We ran PBE on zinc-blende InSb (space group F-43m) and found that its E_form is -0.13 eV/atom. As measured, it has a formation enthalpy of -29.3 kJ/mol (zincblende, 298 K).

We ran PBE on ordered Zr0.5Ti0.5Ge (space group Pmn21) and found that its E_form is -0.69 eV/atom.

When ordered Ge0.2Sn0.8 (space group R-3m) is calculated with PBEsol (remark: doubtful), the DOS within ~0.2 eV of EF is 0.086 states/eV per atom.

We ran r²SCAN on Ba2Sb2O5 (space group P21/c) (+2% biaxial strain in the (001) plane) and found that its V/N is 18.4 Å³/atom.

We ran PBE on Au5Ag intermetallic (space group P2/m) (ε_biax = -1.2% in the (001) plane) and found that its lattice parameter a is 5.002 Å, its cell length b is 2.924 Å, its c-axis length is 7.288 Å, its ρ_calc is 17.02 g/cc, its mean distance to the closest neighbouring atom is 2.896 Å and its shortest Ag nearest-neighbour distance is 2.897 Å.

When ordered GaAs0.25Sb0.75 (space group Amm2) is calculated with r2SCAN+SOC (remark: doubtful: it includes the strain energy of another functional's geometry), the E_form is -0.26 eV/atom.

When Sb (space group I41/amd) is calculated with r²SCAN, the ρ_calc is 6.955 g/cc, the mean distance to the closest neighbouring atom is 3.128 Å, the lattice parameter a is 6.051 Å, the c-axis length is 3.176 Å and the mean bond length between the Sb site and its 6 nearest neighbours is 3.144 Å. As measured, Sb (hex, R-3m) has a density of 6.697 g/cm³.

When ordered Sn0.25Si0.75O2 (space group C2/m) is calculated with rigid-ion Morse (force field), the V/N is 9.2 Å³/atom.

When Cr2Tl intermetallic (space group I4/mmm) (ε_biax = +3% in the (001) plane) is calculated with PBEsol, the lattice parameter a is 3.123 Å, the c-axis length is 9.183 Å, the ρ_calc is 11.43 g/cc, the mean distance to the closest neighbouring atom is 2.558 Å, the shortest Cr nearest-neighbour distance is 2.433 Å and the distance from chromium to the furthest atom in its first coordination sphere is 2.433 Å.

We ran PBEsol on PdNiGeSi (space group Pm) and found that its V/N is 13.9 Å³/atom.

We ran PBEsol on the lanthanum yttrium oxide La5YO9 (space group Cm) (ε_biax = -1.2% in the (010) plane) and found that its lattice parameter a is 19.82 Å, its cell length b is 3.918 Å, its c-axis length is 5.921 Å, its ρ_calc is 6.696 g/cc, its mean distance to the closest neighbouring atom is 2.343 Å and its shortest O nearest-neighbour distance is 2.215 Å.

We ran SevenNet-l3i5 (machine-learned potential) on CdGeAs2 (space group Aem2) and found that its modulus of rigidity (Hill average) is 15.66 GPa, its Young's modulus E in the Hill approximation is 42.40 GPa, its highest Γ-point phonon frequency of the simulation cell is 244.9 cm^-1 and its E − E(I-42d ordering) is 23.67 meV per atom. Experimentally, CdGeAs2 (I-42d) has a shear modulus of 28 GPa and a Young's modulus of 76.2 GPa.